First-principles data

With r2SCAN (VASP), we obtain for zirconium occupying the silicon site at a triple Shockley fault with (5,3) stacking on the (0001) plane of SiC in P6₃mc, no. 186 (4H polytype, Zhdanov stacking sequence running towards the silicon face, in the 0 charge state) (remark: not checked against measurements) a segregation energy at the site closest to the fault plane (relative to the bulk cubic site, negative if bound) of 0.212 eV and a minimum segregation energy over sites near the fault (with respect to the cubic site in the bulk, negative for attraction) of 0.013 eV.

Calculations on the Ru monovacancy at an I₂-type intrinsic stacking fault on the (0001) plane of Ru in P6₃/mmc, no. 194 with DFT (r2SCAN) (remark: not checked against measurements; the reference site may not be converged) yield a segregation energy at the site closest to the fault plane (negative = bound) of -0.236 eV.